| compound | case | method | remark | ΔE_ZPE (separated reactants → separated products) [eV] |
|---|---|---|---|---|
| F-terminated Si(100)-(2×1) (one F per dimer atom) | etch step (*Si)CF3 + F2(g) → *SiF + CF4(g) (F2 breaking the last C-Si back bond; once the site has reacted with 2 F2; C in place of the reacting Si atom), in-plane cell area of 1.18 nm² | r2SCAN+rVV10 | may include the relief of strain in an etched pit | 0.08 |